Calculated properties

* Ta(NH₃)F* → Ta(NH₂)F* + H* on the N-terminated ε-TaN(101̄1) surface: harmonic transition-state theory on RPBE//rev-vdW-DF2 log10 of the forward rate constant in s⁻¹ (200 °C) 6.4, log10 of the forward rate constant in s⁻¹ (300 °C) 7.4, log10 of the forward rate constant in s⁻¹ (400 °C) 8.1, log10 of the backward rate constant in s⁻¹ (300 °C, per site at unit coverages) -4.9